SrPbTi₂O₆ [No. 107], -1.5% [001] uniaxial strain / HSE03 / computed bandgap 3.0 eV [experimental value: Pb0.5Sr0.5TiO3 (alloy): optical gap = 3.55 eV (film)]
Hf₂WSiC₄ [No. 156], pressurized to 6 GPa / WC / computed bandgap 0.0 eV